DFT results

When an extra H atom placed interstitially in amorphous In-Ga-Sn-Zn oxide with In:Ga:Sn:Zn = 2:1:1:2 (145-atom sample no. 5, Fermi level at the conduction band minimum, against ½H2) is calculated with r2SCAN (remark: a learned potential made the glass; the activation energy is too high, to judge by measurements on In-Ga-Zn oxides), the E_f + Em (lowest formation energy, long-range migration barrier), q = +1 is -0.15 eV.

We ran HISS on H at an interstitial site in amorphous In-Si-Zn oxide (In:Si:Zn = 3:1:2 at. ratio) (mean over samples, Fermi level at the conduction band minimum, against ½H2) (remark: a learned potential made the glass; the activation energy is too high, to judge by measurements on In-Ga-Zn oxides) and found that its E_f + Em (lowest formation energy, long-range migration barrier), q = +1 is 0.59 eV.

When interstitial H in amorphous In-Ga oxide (In:Ga = 1:1) (180-atom sample no. 1, Fermi level at the conduction band minimum, against ½H2) is calculated with HISS (remark: a learned potential made the glass; the activation energy is too high, to judge by measurements), the E_f + Em (lowest formation energy, long-range migration barrier), q = +1 is 0.66 eV.

When hydrogen interstitial (H_i) in a-InGaZnO4 quenched at a rate of 3 K/ps (168-atom sample no. 1, Fermi level at the conduction band minimum, against ½H2) is calculated with HSE06 (remark: a learned potential made the glass; the activation energy is too high, to judge by measurements; corrected for the glass's own relaxation), the E_f + Em (lowest formation energy, long-range migration barrier), q = +1 is 0.32 eV.

When interstitial H in amorphous In-Ti oxide (In:Ti = 5:1) (155-atom sample no. 4, Fermi level at the conduction band minimum, against ½H2) is calculated with HSE06 (remark: a learned potential made the glass; the activation energy is too high, to judge by measurements on In-Ga-Zn oxides), the E_f + Em (lowest formation energy, long-range migration barrier), q = +1 is 0.33 eV.

When H at an interstitial site in amorphous In-Ga-Zn oxide (In:Ga:Zn = 10:1:1 at. ratio) (mean over samples, Fermi level at the conduction band minimum, against ½H2) is calculated with HSE06 (relaxed in HSE06) (remark: a learned potential made the glass; the activation energy is too high, to judge by measurements), the E_f + Em (lowest formation energy, long-range migration barrier), q = +1 is -0.25 eV.

When hydrogen interstitial (H_i) in amorphous In-Hf oxide with In:Hf = 5:1 (mean over samples, Fermi level at the conduction band minimum, against ½H2) is calculated with r2SCAN (remark: a learned potential made the glass; the activation energy is too high, to judge by measurements on In-Ga-Zn oxides), the E_f + Em (lowest formation energy, long-range migration barrier), q = +1 is 0.13 eV.

When H at an interstitial site in amorphous In-Ga-Zn oxide (In:Ga:Zn = 3:1:1 at. ratio) (168-atom sample no. 5, Fermi level at the conduction band minimum, against ½H2) is calculated with HISS (remark: a learned potential made the glass; the activation energy is too high, to judge by measurements), the E_f + Em (lowest formation energy, long-range migration barrier), q = +1 is 0.50 eV.

When interstitial H in amorphous In-Zn oxide (In:Zn = 1:1) (mean over samples, Fermi level at the conduction band minimum, against ½H2) is calculated with DD-PBE0 (remark: a learned potential made the glass; the activation energy is too high, to judge by measurements), the E_f + Em (lowest formation energy, long-range migration barrier), q = +1 is 0.15 eV.

We ran r2SCAN on interstitial H in amorphous In-Al-Zn oxide (In:Al:Zn = 3:1:2) (154-atom sample no. 3, Fermi level at the conduction band minimum, against ½H2) (remark: a learned potential made the glass; the activation energy is too high, to judge by measurements on In-Ga-Zn oxides) and found that its E_f + Em (lowest formation energy, long-range migration barrier), q = +1 is 0.08 eV.

When amorphous Ga2O3 with an O vacancy (180-atom sample no. 1, Fermi level at the conduction band minimum, against ½O2) is calculated with HSE06 (relaxed in HSE06) (remark: a learned potential made the glass; not checked against measurements), the E_f + Em (lowest formation energy, long-range migration barrier), q = +2 is 5.70 eV.

We ran HSE06 on interstitial H in amorphous In-Si oxide (In:Si = 5:1) (155-atom sample no. 1, Fermi level at the conduction band minimum, against ½H2) (remark: a learned potential made the glass; the activation energy is too high, to judge by measurements on In-Ga-Zn oxides) and found that its E_f + Em (lowest formation energy, long-range migration barrier), q = +1 is -0.05 eV.